Compound	Space group	Case	Theory	Remark	Result
YBa2B2O6Cl	P21/m	lanthanum-on-yttrium substitution (La_Y), substituted fraction x = 1/4	DFT-r2SCAN	-	ΔE_sub 0.66 eV
Ag2RhMg3	P-3m1	-	r2SCAN+D3(BJ)-ATM	-	density of electronic states g(E) within roughly 0.4 eV on either side of the Fermi level 0.307 states/eV per atom
Nb5Si3	P63/mcm	-	rMS-RPBEl	-	density of electronic states g(E) within roughly 0.4 eV on either side of the Fermi level 0.684 states/eV per atom
KRbC2	Pnma	(010)-oriented surface, film thickness 5.7 Å	DFT-HSE06	-	calculated lowest direct bandgap 3.356 eV
RhPt2Al4	R-3m	(10-11) surface, 10.8 Å film	PET-OMat-S (machine-learned potential)	-	E_surf 1.53 J/m2
WLa2N4	Fddd	(010)-oriented surface, film thickness 13.3 Å	HISS	doubtful: it includes the strain energy of another functional's geometry	E_surf 1.42 J/m2
SnPb2S3	Pmmn	-	DFT-PBEsol	-	volume 25.1 Å³ per atom
PdPt2Cr	P4/mmm	-	DFT-r2SCAN	-	density of electronic states g(E) within roughly 0.4 eV on either side of the Fermi level 1.150 states/eV per atom; spin polarization near EF 44.62 %; largest single-site spin moment (m_max) 3.241 Bohr magnetons
V2Nb3N5	Cm	-	DFT-r2SCAN	-	ΔEf -1.34 eV atom⁻¹
PtCo	R3m	nickel-on-cobalt substitution (Ni_Co) (site 3 of 4), 6.25% Ni-doped	DFT-PBEsol	-	density of electronic states g(E) within roughly 0.4 eV on either side of the Fermi level 1.131 states/eV per atom; spin polarization near EF -48.98 %; M_tot per cell 31.42 Bohr magnetons; largest single-site spin moment (m_max) 1.923 Bohr magnetons
TiTaNi2Si2	Amm2	-	DFT-PBEsol	-	Debye temperature from elastic constants 362.1 K
MnCo2Ge	Fm-3m	Ag substituting for Ge, 1 in 8	PBEsol+DMFT	-	maximum long-time d-shell magnetic moment in the paramagnetic phase 3.456 Bohr magnetons; maximum instantaneous local moment of a d shell 3.627 Bohr magnetons
PtBa6S5	C2/m	(010)-oriented surface, film thickness 13.4 Å	PET-OMAD-S (machine-learned potential)	-	E_surf 0.66 J/m2
LaCa2N2	R-3m	neutral vacant lanthanum site (Va_La), 35-atom simulation cell	HSE06+D3(BJ)	-	density of electronic states g(E) within roughly 0.4 eV on either side of the Fermi level 0.150 states/eV per atom
Al3InP2Sb2	P3m1	neutral antisite antimony on the indium sublattice (Sb_In), 32-atom simulation cell	DFT-r2SCAN	-	mean outward relaxation of the nearest neighbours around the defect 0.128 Å; maximum host-atom displacement Δr_max 0.147 Å
CaCs2ClI3	Immm	(100)-oriented surface, film thickness 10.7 Å	DFT-HSE06	-	calculated band-gap energy 4.61 eV
α-silicon nitride	-	sodium-on-silicon substitution (Na_Si) (site 2 of 2), substituted fraction x = 1/24	r2SCAN+rVV10	doubtful: the cell isn't fully relaxed	M_tot per cell 3 Bohr magnetons; largest single-site spin moment (m_max) 0.515 Bohr magnetons
VPt14Zn	P4/mmm	-	r2SCAN+D3(BJ)-ATM	-	density of electronic states g(E) within roughly 0.4 eV on either side of the Fermi level 1.039 states/eV per atom
Co3Ru3Ta2	Pmm2	nickel-on-cobalt substitution (Ni_Co) (site 1 of 2), substituted fraction x = 1/12	DFT-PBEsol	-	density of electronic states g(E) within roughly 0.4 eV on either side of the Fermi level 1.094 states/eV per atom
Zr2Br5Cl	Amm2	niobium-on-zirconium substitution (Nb_Zr), substituted fraction x = 1/8	r2SCAN+D3(BJ)	-	a 6.188 Å; cell parameter along the b axis 11.72 Å; c 6.648 Å; ⟨dNN⟩ (dopant site, 6-fold coordination) 2.626 Å; volumetric strain based on volume per atom -1.000 %
TaTiSi	P31m	-	BEEF-vdW	doubtful: the average over energy may be far from the value at the Fermi level itself, and can even change the other way	density of electronic states g(E) within roughly 0.4 eV on either side of the Fermi level 0.800 states/eV per atom
Al2GaAs3	Pmn21	-	mTASK	-	calculated band-gap energy 2.57 eV
Ti2ZrHfS4Se4	C2/m	-	HSE06+D3(BJ)	-	ΔEf -1.54 eV atom⁻¹
Bi2CdBa2	Cmc21	(100)-oriented surface, film thickness 10.0 Å	HSEsol	-	calculated lowest direct bandgap 0.786 eV
Tl3RbI4	Cmmm	neutral vacant rubidium site (Va_Rb), supercell size: 32 atoms, reference: pure elements	DFT-PBEsol	-	formation energy 3.51 eV
CrCuBaTe3	P21/m	(010)-oriented surface, film thickness 6.3 Å	HISS	-	total magnetic moment per atom 0.50 μ_B/atom
Pd2LaO4	I41/a	neutral vacant lanthanum site (Va_La), 28-atom simulation cell	PBEsol+DMFT	-	maximum long-time d-shell magnetic moment in the paramagnetic phase 0.474 Bohr magnetons; maximum instantaneous local moment of a d shell 1.258 Bohr magnetons
Zn2PdLaSi	Imm2	-	DFT-r2SCAN	-	a 4.265 Å; cell parameter along the b axis 4.336 Å; c 10.17 Å; D_calc 7.133 g cm⁻³; mean nearest-neighbor separation 2.615 Å; minimum nearest-neighbour distance 2.450 Å
As3Te4	C2/m	-	r2SCAN+D3(BJ)	-	volume 27.9 Å³ per atom
PdRhAs	-	film, in (100) orientation,, around 8 Å in thickness, indices relative to the ordered structure's axes, outermost Rh exchanged for Ir	v2-sregTM	-	density of electronic states g(E) within roughly 0.2 eV on either side of the Fermi level 0.543 states/eV per atom
Bi5Au3Sb	P31m	neutral vacant bismuth site (Va_Bi) (12-fold site), 27-atom simulation cell	HISS	-	density of electronic states g(E) within roughly 0.4 eV on either side of the Fermi level 0.401 states/eV per atom
GaInNiFe4	Cm	-	DFT-PBEsol	-	total magnetic moment per atom 1.26 μ_B/atom